Simulation summary

With optB88-vdW, we obtain for LiMgTlF4 (I4mm, tetragonal) a hole effective mass (harmonic mean over directions) of 1.234 m₀.

With DFT-LDA, we obtain for AgNi2In (P63/mmc, hexagonal) (remark: doubtful: it includes the strain energy of another functional's geometry) a ΔEf of 0.08 eV atom⁻¹.